{"compound": "F in an interstitial site at the Si-terminated CoSi₂(111)–Ru(0001) coincidence boundary", "system": "one solute per 0.86 nm² of interface, lattice-matched at 7:13 surface cells with a 5.2° twist, mismatch strain of 2% and 2% taken up by Ru", "method": "RPBE", "remark": "not checked against measurements; an idealized interface, with no sites tried inside the Ru", "segregation energy from its most stable form, which pushes one Co off its site into an interstice, in bulk CoSi2 (negative if bound) (most stable site) [eV]": -0.51}